DFT results

ZnAuPtMg (#216) by r2SCAN → unscreened plasma energy of free electrons 8.36 eV, lowest plasmon 14.91 eV, plasmonic quality −ε1/ε2 at 633 nm 1.6, sunlight absorbed by an opaque piece 21 %, daylight through a 10 nm film 40 %, mean interband ε2 from 800 to 2500 nm 22
Pd₆SrAs₂ (#123) by r2SCAN → unscreened plasma energy of free electrons 4.05 eV, least unscreened plasma energy over polarisations 3.97 eV, plasmonic quality −ε1/ε2 at 633 nm 0.31, sunlight absorbed by an opaque piece 38 %, daylight through a 10 nm film 28 %, width of hyperbolic range 0.00 eV
PtRhWV (#47) by r2SCAN → unscreened plasma energy of free electrons 6.15 eV, least unscreened plasma energy over polarisations 6.08 eV, sunlight absorbed by an opaque piece 36 %, daylight through a 10 nm film 11 %, width of hyperbolic range 0.00 eV, mean interband ε2 from 800 to 2500 nm 31
MgIr2 (P63/mmc) by r2SCAN → unscreened plasma energy of free electrons 4.57 eV, least unscreened plasma energy over polarisations 4.13 eV, lowest plasmon 16.74 eV, plasmonic quality −ε1/ε2 at 633 nm 0.01, sunlight absorbed by an opaque piece 37 %, daylight through a 10 nm film 13 %
Ga₄Au₄Ag₃ (#2) by r2SCAN → unscreened plasma energy of free electrons 6.04 eV, least unscreened plasma energy over polarisations 5.36 eV, lowest plasmon 11.43 eV, plasmonic quality −ε1/ε2 at 633 nm 0.99, sunlight absorbed by an opaque piece 23 %, daylight through a 10 nm film 21 %
Bi₂Rh₂Sr (#11) by r2SCAN → unscreened plasma energy of free electrons 3.58 eV, least unscreened plasma energy over polarisations 2.22 eV, lowest plasmon 11.39 eV, plasmonic quality −ε1/ε2 at 633 nm 0.32, sunlight absorbed by an opaque piece 43 %, daylight through a 10 nm film 40 %
Rh4GaAs (Pmc21) by r2SCAN → unscreened plasma energy of free electrons 2.49 eV, least unscreened plasma energy over polarisations 2.32 eV, lowest plasmon 22.46 eV, plasmonic quality −ε1/ε2 at 633 nm 0.11, sunlight absorbed by an opaque piece 39 %, daylight through a 10 nm film 19 %
Al₂Ir₂Sr (#139) by r2SCAN → unscreened plasma energy of free electrons 4.47 eV, least unscreened plasma energy over polarisations 3.84 eV, lowest plasmon 15.65 eV, sunlight absorbed by an opaque piece 41 %, daylight through a 10 nm film 19 %, width of hyperbolic range 0.00 eV
IrYB₄ (#55) by r2SCAN → unscreened plasma energy of free electrons 3.17 eV, least unscreened plasma energy over polarisations 2.40 eV, lowest plasmon 20.81 eV, sunlight absorbed by an opaque piece 56 %, daylight through a 10 nm film 39 %, width of hyperbolic range 0.00 eV
SnAu₂CaGe (#129) by r2SCAN → unscreened plasma energy of free electrons 5.54 eV, least unscreened plasma energy over polarisations 5.42 eV, lowest plasmon 12.72 eV, plasmonic quality −ε1/ε2 at 633 nm 0.08, sunlight absorbed by an opaque piece 39 %, daylight through a 10 nm film 33 %
Sn₂InIr₂RhY₃ (#38) by r2SCAN → unscreened plasma energy of free electrons 3.42 eV, least unscreened plasma energy over polarisations 2.82 eV, lowest plasmon 14.44 eV, sunlight absorbed by an opaque piece 47 %, daylight through a 10 nm film 27 %, width of hyperbolic range 0.00 eV
Y2AgAu (Fm-3m) by r2SCAN → unscreened plasma energy of free electrons 4.50 eV, lowest plasmon 11.72 eV, plasmonic quality −ε1/ε2 at 633 nm 0.64, sunlight absorbed by an opaque piece 39 %, daylight through a 10 nm film 57 %, mean interband ε2 from 800 to 2500 nm 28
AuMgSr (#129) by r2SCAN → unscreened plasma energy of free electrons 4.81 eV, least unscreened plasma energy over polarisations 3.35 eV, lowest plasmon 4.14 eV, width of clear window above plasmon 0.00 eV, plasmonic quality −ε1/ε2 at 633 nm 0.84, sunlight absorbed by an opaque piece 31 %
shandite-type Tl₂Ni₃S₂ by r2SCAN → unscreened plasma energy of free electrons 2.83 eV, least unscreened plasma energy over polarisations 2.34 eV, lowest plasmon 7.96 eV, sunlight absorbed by an opaque piece 50 %, daylight through a 10 nm film 37 %, width of hyperbolic range 0.00 eV
PtPdGe₂ (#26) by r2SCAN → unscreened plasma energy of free electrons 4.65 eV, least unscreened plasma energy over polarisations 4.07 eV, lowest plasmon 17.96 eV, sunlight absorbed by an opaque piece 43 %, daylight through a 10 nm film 20 %, width of hyperbolic range 0.00 eV
Fe₂TaTi (#225) by r2SCAN → unscreened plasma energy of free electrons 4.87 eV, lowest plasmon 10.49 eV, sunlight absorbed by an opaque piece 44 %, daylight through a 10 nm film 19 %, mean interband ε2 from 800 to 2500 nm 21
Ti₄C₂AsTe (#187) by r2SCAN → unscreened plasma energy of free electrons 3.29 eV, least unscreened plasma energy over polarisations 2.41 eV, lowest plasmon 20.12 eV, sunlight absorbed by an opaque piece 48 %, daylight through a 10 nm film 31 %, width of hyperbolic range 0.00 eV
EuAg5In (Pnma) by r2SCAN → unscreened plasma energy of free electrons 3.16 eV, least unscreened plasma energy over polarisations 2.73 eV, lowest plasmon 8.65 eV, plasmonic quality −ε1/ε2 at 633 nm 1.0, sunlight absorbed by an opaque piece 28 %, daylight through a 10 nm film 31 %
RhCa₂P (#38) by r2SCAN → unscreened plasma energy of free electrons 2.14 eV, least unscreened plasma energy over polarisations 1.49 eV, lowest plasmon 12.84 eV, sunlight absorbed by an opaque piece 58 %, daylight through a 10 nm film 32 %, width of hyperbolic range 0.00 eV
CsCl-type RhLu by r2SCAN → unscreened plasma energy of free electrons 5.02 eV, lowest plasmon 11.64 eV, plasmonic quality −ε1/ε2 at 633 nm 0.60, sunlight absorbed by an opaque piece 39 %, daylight through a 10 nm film 45 %, mean interband ε2 from 800 to 2500 nm 34
InPt₂Sc₂ (#71) by r2SCAN → unscreened plasma energy of free electrons 3.98 eV, least unscreened plasma energy over polarisations 2.22 eV, lowest plasmon 12.56 eV, sunlight absorbed by an opaque piece 47 %, daylight through a 10 nm film 31 %, width of hyperbolic range 0.00 eV
MoNb₂Ta (#216) by r2SCAN → unscreened plasma energy of free electrons 8.42 eV, lowest plasmon 11.01 eV, plasmonic quality −ε1/ε2 at 633 nm 0.14, sunlight absorbed by an opaque piece 32 %, daylight through a 10 nm film 21 %, mean interband ε2 from 800 to 2500 nm 19
GaMg₄Si₃ (#25) by r2SCAN → unscreened plasma energy of free electrons 4.75 eV, least unscreened plasma energy over polarisations 3.95 eV, lowest plasmon 14.66 eV, sunlight absorbed by an opaque piece 47 %, daylight through a 10 nm film 22 %, width of hyperbolic range 0.00 eV
Sn₄Au₂Ca₃ (#12) by r2SCAN → unscreened plasma energy of free electrons 3.66 eV, least unscreened plasma energy over polarisations 2.93 eV, lowest plasmon 12.45 eV, plasmonic quality −ε1/ε2 at 633 nm 0.04, sunlight absorbed by an opaque piece 41 %, daylight through a 10 nm film 19 %
Y4SbAsS2 (P2/m) by r2SCAN → unscreened plasma energy of free electrons 4.02 eV, least unscreened plasma energy over polarisations 3.84 eV, lowest plasmon 16.50 eV, sunlight absorbed by an opaque piece 58 %, daylight through a 10 nm film 60 %, width of hyperbolic range 0.00 eV
AuSrGe (#187) by r2SCAN → unscreened plasma energy of free electrons 4.72 eV, least unscreened plasma energy over polarisations 3.71 eV, lowest plasmon 3.16 eV, width of clear window above plasmon 0.00 eV, plasmonic quality −ε1/ε2 at 633 nm 0.55, sunlight absorbed by an opaque piece 48 %
Al₃RhSc₂YSi₂ (#38) by r2SCAN → unscreened plasma energy of free electrons 2.74 eV, least unscreened plasma energy over polarisations 2.60 eV, lowest plasmon 15.90 eV, sunlight absorbed by an opaque piece 50 %, daylight through a 10 nm film 23 %, width of hyperbolic range 0.00 eV
PdMgCa₂Ba (#123) by r2SCAN → unscreened plasma energy of free electrons 3.10 eV, least unscreened plasma energy over polarisations 2.94 eV, lowest plasmon 7.31 eV, plasmonic quality −ε1/ε2 at 633 nm 0.59, sunlight absorbed by an opaque piece 45 %, daylight through a 10 nm film 45 %
Mn₂MoNb₃ (#123) by r2SCAN → unscreened plasma energy of free electrons 3.74 eV, least unscreened plasma energy over polarisations 1.98 eV, lowest plasmon 12.19 eV, plasmonic quality −ε1/ε2 at 633 nm 0.09, sunlight absorbed by an opaque piece 36 %, daylight through a 10 nm film 16 %
Cu₅SiSb (#123) by r2SCAN → unscreened plasma energy of free electrons 6.72 eV, least unscreened plasma energy over polarisations 5.06 eV, lowest plasmon 1.88 eV, width of clear window above plasmon 0.00 eV, sunlight absorbed by an opaque piece 38 %, daylight through a 10 nm film 34 %
Ni20Sn3B6 (Fm-3m) by r2SCAN → unscreened plasma energy of free electrons 2.47 eV, plasmonic quality −ε1/ε2 at 633 nm 0.20, sunlight absorbed by an opaque piece 42 %, daylight through a 10 nm film 31 %, mean interband ε2 from 800 to 2500 nm 42
L12 ScIr3 (Pm-3m) by r2SCAN → unscreened plasma energy of free electrons 6.47 eV, lowest plasmon 12.85 eV, plasmonic quality −ε1/ε2 at 633 nm 0.32, sunlight absorbed by an opaque piece 30 %, daylight through a 10 nm film 16 %, mean interband ε2 from 800 to 2500 nm 58